DFT results

Calculations on a N_{O}-N_{O} pair in ZnO (zinc oxide) (charge +2, C1 symmetry, atom: one of the defect's two N, with 1 N and 2 Zn as neighbours) with r2SCAN meta-GGA (remark: the structure may be metastable in r2SCAN; the structure changed as it relaxed) yield an on-site force constant along the stiffest axis (all other atoms fixed) of 129.7 eV/Å², an on-site IFC (intermediate axis, other atoms fixed) of 3.03 eV/Å² and a minimum principal value of the onsite force-constant tensor Φii (all other atoms clamped) of 2.43 eV/Å².